| crystal | system | functional | remark | result |
|---|---|---|---|---|
| W(110) (clean surface) | reaction AlEt3 → AlEt2* + Et* (AlEt3 = triethylaluminium) at a full inhibitor layer of aniline (bound by aniline → C6H6N* + ½ H2; 2.0 per nm²), less one molecule per cell,, in-plane cell area 1.48 nm², pressure of the gas 10 Pa | transition-state theory on rev-vdW-DF2//r2SCAN+rVV10 | not checked against measurements; an unconfirmed saddle; with estimated vibrations | log10 k_fwd (k_fwd in s⁻¹, adsorbed reactant) at 250 °C 11.6 |
| amorphous Al2O3 with 7.2 OH per nm² | reaction PhCOOH → C7H5O2* + H* (by O-H scission; PhCOOH = benzoic acid), 1.11 nm² cell, gas at 10 Pa | transition-state theory on optB88-vdW//r2SCAN+rVV10 | r2SCAN+rVV10 missed its lab check on sticking probabilities; includes a surface proton's move; one patch of a glass that a learned potential made; other bonds change too; the slab has a lower form | log10 k_fwd (k_fwd in s⁻¹, adsorbed reactant) at 250 °C 10.6 |
| amorphous HfO2 with 6.7 OH/nm² | reaction O-[C6H15Si]* + HfCp(NMe2)3 → O-Hf(C5H5)(NMe2)2* + [C6H15Si]NMe2 (HfCp(NMe2)3 = (cyclopentadienyl)tris(dimethylamido)hafnium) at a full inhibitor layer of butyl(dimethylamino)dimethylsilane (bound by SiMe2(nBu)(NMe2) + H* → SiC6H15* + C2H7N; 2.5 per nm²), less one molecule per cell,, in-plane cell area 1.19 nm², pressure of the gas 10 Pa | transition-state theory on HSE06-D3(BJ)//r2SCAN+rVV10 | not checked against measurements; from a constrained structure, not a true saddle; one patch of a glass that a learned potential made; with estimated vibrations | log10 k_fwd (k_fwd in s⁻¹, adsorbed reactant) at 250 °C -27.1 |
| amorphous SiO2 with 4.1 OH/nm² | reaction O-[C3H9Si]* + Si2Cl6 → O-Si(SiCl3)Cl2* + [C3H9Si]Cl at a full inhibitor layer of (dimethylamino)trimethylsilane (bound by SiMe3(NMe2) + H* → SiC3H9* + C2H7N; 2.8 per nm²), less one molecule per cell,, in-plane cell area 1.45 nm², pressure of the gas 10 Pa | transition-state theory on optB88-vdW//r2SCAN+rVV10 | not checked against measurements; a higher saddle may lie on the way; one patch of a glass that a learned potential made; the slab has a lower form; with estimated vibrations | log10 k_fwd (k_fwd in s⁻¹, adsorbed reactant) at 400 °C -6.1 |
| amorphous Si3N4 with 4.3 NH2 and 4.3 NH per nm² | reaction N-H* + Ru(tmm)(CO)3 → N-Ru(CO)3(tmm·H)* (Ru(tmm)(CO)3 = tricarbonyl(trimethylenemethane)ruthenium) at a full inhibitor layer of methanesulfonic acid (bound by MeSO3H + NH2* → CH3SO3* + NH3; 3.4 per nm²), 1.16 nm² cell, gas at 10 Pa | transition-state theory on ωB97M-V//r2SCAN+rVV10 | not checked against measurements; a higher saddle may lie on the way; from a constrained structure, not a true saddle; its edge-sharing tetrahedra may be unusually reactive; one patch of a glass that a learned potential made; the slab has a lower form; the true top may be higher; with estimated vibrations | log10 k_fwd (k_fwd in s⁻¹, adsorbed reactant) at 250 °C -15.4 |
| Si0.5Ge0.5(100)-(2×1) slab with one Cl adsorbed on each atom of the surface dimers | reaction GeH4 → GeH3* + H*, in-plane cell area 1.22 nm², pressure of the gas 10 Pa | transition-state theory on ωB97M-V//r2SCAN+rVV10 | r2SCAN+rVV10 missed its lab check on sticking probabilities; one random arrangement of the alloy; with estimated vibrations | log10 k_fwd (k_fwd in s⁻¹, adsorbed reactant) at 250 °C -8.2 |
| bare Ru(0001) | reaction Ti(NMe2)4 → Ti(NMe2)3* + NMe2* (Ti(NMe2)4 = tetrakis(dimethylamido)titanium) at a full inhibitor layer of bis(dimethylamino)dimethylsilane (bound by SiMe2(NMe2)2 → SiC6H17N2* + ½ H2; 1.9 per nm²), less one molecule per cell,, 1.57 nm² cell, gas at 10 Pa | transition-state theory on rev-vdW-DF2//r2SCAN+rVV10 | not checked against measurements; from a constrained structure, not a true saddle; the inhibitors move aside, over an unknown barrier; the top may be a constrained point on the way into the layer; with estimated vibrations | log10 k_fwd (k_fwd in s⁻¹, adsorbed reactant) at 250 °C -0.3 |
| amorphous Ta2O5 with 4.7 OH/nm² | reaction O-H* + HfCl4 → O-HfCl3* + HCl at a full inhibitor layer of (dimethylamino)trimethylsilane (bound by SiMe3(NMe2) + H* → SiC3H9* + C2H7N; 3.9 per nm²), in-plane cell area 1.27 nm², pressure of the gas 10 Pa | transition-state theory on rev-vdW-DF2//r2SCAN+rVV10 | not checked against measurements; a higher saddle may lie on the way; an unconfirmed saddle; one patch of a glass that a learned potential made; the slab has a lower form; with estimated vibrations | log10 k_fwd (k_fwd in s⁻¹, adsorbed reactant) at 250 °C -16.9 |
| amorphous Si2N2O substrate exposing 1.7 NH2, 3.4 OH and 3.4 NH sites per square nanometer | reaction O-[C3H9Si]* + HfCl4 → O-HfCl3* + [C3H9Si]Cl at a full inhibitor layer of (dimethylamino)trimethylsilane (bound by SiMe3(NMe2) + H* → SiC3H9* + C2H7N; 2.5 per nm²), less one molecule per cell,, in-plane cell area 1.18 nm², pressure of the gas 10 Pa | transition-state theory on HSE06-D3(BJ)//r2SCAN+rVV10 | not checked against measurements; its edge-sharing tetrahedra may be unusually reactive; one patch of a glass that a learned potential made; the slab has a lower form; with estimated vibrations | log10 k_fwd (k_fwd in s⁻¹, adsorbed reactant) at 250 °C -3.7 |
| Cu(111) (clean surface) | reaction [C6H4N3]* + Hf(NMe2)4 → NMe2* + [C6H4N3]Hf(NMe2)3* (Hf(NMe2)4 = tetrakis(dimethylamido)hafnium) at a full inhibitor layer of benzotriazole (bound by benzotriazole → C6H4N3* + ½ H2; 4.7 per nm²), less one molecule per cell,, in-plane cell area 1.48 nm², pressure of the gas 10 Pa | transition-state theory on optB88-vdW//r2SCAN+rVV10 | not checked against measurements; an unconfirmed saddle; with estimated vibrations | log10 k_fwd (k_fwd in s⁻¹, adsorbed reactant) at 250 °C -10.2 |
| Cu2O(100) with 5.6 bridging OH per nm² (a model of copper's native oxide) | reaction WF6 → WF5* + F* (with one of the surface's OH pulled off it and onto the W in the product's settled form, so that the unit has no bond to the surface), 1.43 nm² cell, gas at 10 Pa | transition-state theory on optB88-vdW//r2SCAN+rVV10 | r2SCAN+rVV10 missed its lab check on sticking probabilities; a lower path may exist; with estimated vibrations | log10 k_fwd (k_fwd in s⁻¹, adsorbed reactant) at 250 °C 6.2 |
| clean TiN(100) | reaction Mo(PhEt)2 → Mo(PhEt)* + PhEt* (Mo(PhEt)2 = bis(ethylbenzene)molybdenum) at a full inhibitor layer of acetic acid (bound by AcOH → C2H3O2* + ½ H2; 5.6 per nm²), in-plane cell area 1.78 nm², pressure of the gas 10 Pa | transition-state theory on optB88-vdW//r2SCAN+rVV10 | not checked against measurements; from a constrained structure, not a true saddle; its electronic state is in doubt; with estimated vibrations | log10 k_fwd (k_fwd in s⁻¹, adsorbed reactant) at 250 °C -52.5 |
| Mo(110) (clean surface) | reaction [C4H10N]* + MoO2Cl2 → Cl* + [C4H10N]MoO2Cl* at a full inhibitor layer of butylamine (bound by BuNH2 → C4H10N* + ½ H2; 5.9 per nm²), less one molecule per cell,, in-plane cell area 1.54 nm², pressure of the gas 10 Pa | transition-state theory on optB88-vdW//r2SCAN+rVV10 | not checked against measurements; from a constrained structure, not a true saddle; the adsorbed precursor is ionized, so this holds only at about one per cell; the top may be a constrained point on the way into the layer; with estimated vibrations | log10 k_fwd (k_fwd in s⁻¹, adsorbed reactant) at 400 °C 4.1 |